{"formula": "BaSr3S4", "sg": "P4/mmm", "xc": "AM05", "formation enthalpy [eV per atom]": -2.29}
{"formula": "Ni₃FeY₄", "sg": "I4/mmm", "xc": "r²SCAN", "formation enthalpy [eV per atom]": -0.11}
{"formula": "Zr2TiNbSi4", "sg": "Pm", "xc": "LAK", "remark": "doubtful: it includes the strain energy of another functional's geometry", "formation enthalpy [eV per atom]": -0.75}
{"formula": "KHF₂", "sg": "R3̄m", "xc": "RPA@r²SCAN", "remark": "doubtful: it includes the strain energy of another functional's geometry", "formation enthalpy [eV per atom]": -2.37, "measured": "KHF2 (α, I4/mcm): formation enthalpy -221.72 kcal/mol, or -2.4037 eV/atom (298 K)"}
{"formula": "C₄F₄S₃", "sg": "P1̄", "xc": "HSE06+D3(BJ)", "remark": "doubtful: the cell isn't fully relaxed", "formation enthalpy [eV per atom]": -0.50}
{"formula": "Pt₃Se₄", "sg": "C2/m", "xc": "MACE-MPA-0 (machine-learned potential)", "formation enthalpy [eV per atom]": -0.19}
{"formula": "IrZrSi", "sg": "P6̄2m", "xc": "HSE06", "remark": "doubtful: it includes the strain energy of another functional's geometry", "formation enthalpy [eV per atom]": -1.26}
{"formula": "Cu2PdAuSn2", "sg": "P4/nmm", "xc": "PET-OMat-S (machine-learned potential)", "formation enthalpy [eV per atom]": -0.18}
{"formula": "Ni₂Cr₃Y", "sg": "P6/mmm", "xc": "GGA-PBEsol", "formation enthalpy [eV per atom]": 0.10}
{"formula": "La6CoSn2", "sg": "P-62m", "xc": "HSE06", "formation enthalpy [eV per atom]": -0.42}
{"formula": "Au3In2", "sg": "Fddd", "xc": "SevenNet-l3i5 (machine-learned potential)", "formation enthalpy [eV per atom]": -0.13}
{"formula": "Ni₄Hf₈As₃P", "sg": "Cm", "xc": "r²SCAN", "formation enthalpy [eV per atom]": -0.90}